Crystal	System	Method	Remark	Result
AlInP₂(112) (P4̄m2) [zincblende (110)] on CuInS₂(110) (I4̄2d), fit 2	-	r2SCAN+rVV10 with dielectric-dependent hybrid r2SCAN band edges	not checked against measurements	VBM of the film relative to the substrate -0.19 eV; CBM of the film relative to the substrate 1.03 eV
GeSe(100) (Pnma) on Nd₂O₂S(0001) (P3̄m1)	-	r2SCAN+rVV10 with HSE06 band edges	4f levels left out	VBM of the film relative to the substrate 1.52 eV; CBM of the film relative to the substrate -1.04 eV
BaSr on amorphous SiO2	-	r2SCAN with HSE06 band edges	a learned potential made the glass; doubtful	hole barrier height 6.355 eV
Ta₂O₅(100) (C2/c)/WN(0001) (P6̄m2) interface	-	r2SCAN+rVV10	this method missed its lab check	out-of-plane ε_∞ of the film 5.12
Pt(001)/Y₂SiO₅(1̄11) interface	-	r2SCAN+rVV10 with HSE06 band edges	-	electron barrier height 3.65 eV
interfacial antimony impurity on silicon lattice sites, NiSi₂(110) on Si(110)	sheet concentration of 0.8×10¹⁴ atoms/cm²	r²SCAN	a nearly equal site gives another shift; an idealized interface; this method failed its lab check	interface segregation energy E_seg with respect to bulk Si -0.45 eV; impurity segregation energy (interface minus bulk NiSi₂) -1.21 eV; n-SBH shift relative to the undoped interface -0.07 eV
W₂C(010) (Pbcn)/BaCO₃(100) (Pnma) interface	-	r2SCAN+rVV10	-	d_min (film–substrate) 1.93 Å; dipole potential step across the interface 1.73 eV
Pm-3m FeCo(110) on F-43m BP(110)	-	r2SCAN+rVV10	-	d_min (film–substrate) 2.02 Å; dipole potential step across the interface -0.17 eV
F-43m GaP(100) on Fm-3m SrTe(100)	-	r2SCAN+rVV10 with HSE06 band edges	-	VBM of the film relative to the substrate 0.45 eV; CBM of the film relative to the substrate 0.47 eV
crystalline Re/a-HfO₂, with 7 interfacial O atoms per nm²	-	r²SCAN	a learned potential made the glass; this method failed its lab check	effective work function 4.879 eV
MgSiAs₂(001) (I4̄2d)/NaScO₂(101̄1) (R3̄m) interface	-	r2SCAN+rVV10	-	work per unit area to separate the interface into two free surfaces 0.93 J m⁻²; d_min (film–substrate) 1.98 Å; dipole potential step across the interface 2.15 eV
NiSi(001) (Pnma)/ZnPtF₆(011̄2) (R3̄) interface	-	r2SCAN+rVV10	-	d_min (film–substrate) 1.59 Å; dipole potential step across the interface -2.38 eV